First-principles data

At the r²SCAN+U and HSE06 level, B1 Li1 Mn1 O3 in P-6, No. 174 shows a frequency ω of the strongest infrared-active mode of 1232 1/cm, an integrated molar absorption coefficient of the strongest IR band of 2356 km/mol, a total integrated IR intensity of 4062 km/mol and a max. polar LO freq. of 1379 1/cm.